Computed values

* beta-Si3N4 (space group P63/m), B on Si's site next to C on Si's site, charge +1, spin 1, about Cs symmetry, nucleus: N with 1 B at 1.61 Å and 1 Si at 1.81 Å, with the most spin: DD-PBE0 on HSE06 geometries isotropic ¹⁴N hyperfine coupling a 26.0 MHz, axial ¹⁴N hyperfine coupling b (A∥ = a + 2b) -20.1 MHz, quadrupole coupling eQVzz/h of ¹⁴N -3.27 MHz, net spin on the atom (in its Voronoi cell) 1.547 electrons
* gallium nitride, Ge dopant on a N site, charge +1, spin 1, about C3v symmetry, nucleus: N with 4 Ga at 1.92 to 1.97 Å, 3.24 Å from the atom with the most spin, mean of 6 alike: DD-PBE0 on HSE06 geometries isotropic ¹⁴N hyperfine coupling a 6.04 MHz, axial ¹⁴N hyperfine coupling b (A∥ = a + 2b) 2.24 MHz, quadrupole coupling eQVzz/h of ¹⁴N 0.37 MHz, net spin on the atom (in its Voronoi cell) 0.085 electrons